DFT results

Compound, Symmetry, Case, Method, Mean electron mass [electron masses]
Li2CuPS4, Pc, on the lattice of Li2CuSbS4, PBEsol, 1.05
tetragonal ZnBe4Te5, No. 119, -, r2SCAN, 0.38